DFT-r2SCAN gives Ca2NiIr4Ge3 [P-4m2] a number of 3d electrons per nickel atom in filled states of 8.8, an occupied Ni 3d band centre relative to EF of -1.83 eV, a number of 5d electrons per iridium atom in filled states of 8.2, an occupied Ir 5d band centre relative to EF of -2.90 eV, a number of 4s electrons per germanium atom in filled states of 1.5 and an occupied Ge 4s band centre relative to EF of -9.59 eV.